Fe6Ge5 [C2/m], dilute Y solute by DFT (r2SCAN) (remark: it replaces Ge; with a chemical potential of 0.0 eV for the replaced atom) → heat of solution from its element -0.01 eV
eta-AuSn4 [Ccce, orthorhombic], dilute Nb impurity by DFT (r2SCAN) (remark: it replaces Au; with a chemical potential of -0.29 eV for the replaced atom) → heat of solution from its element 0.52 eV
Sc2RuAl3 [P6_3/mmc, hexagonal], dilute Cu impurity by DFT (r2SCAN) (remark: it replaces Ru; with a chemical potential of -1.65 eV for the replaced atom) → heat of solution from its element -0.66 eV
L12 TiPt3 [Pm-3m, cubic], dilute Si impurity by DFT (r2SCAN) (remark: it replaces Ti; with a chemical potential of -3.2 eV for the replaced atom) → heat of solution from its element -0.74 eV